DFT results

Compound	Case	Theory	Remark	Interatomic distance between bonded Cl and Ta atoms [Å]	H···acceptor distance of the hydrogen bond accepted from O [Å]	Height h above the top non-H atom of the adsorbate-free slab [Å]
amorphous Ta2O5 with 4.7 OH per nm²	Cl atom (in Cl3Ta; bonded to Ta; accepting an H bond from O; one of 3 alike) of the adsorbed product of the step O-H* + O-TaCl4* → (O)2TaCl3* + HCl (earlier: TaCl5 binds at O-H and loses Cl as HCl), coverage 0.79 per nm²	r2SCAN+rVV10	one small patch, and a learned potential made the glass; the surface is metastable, as it has a lower form; the product may have lower forms	2.43	2.33	0.1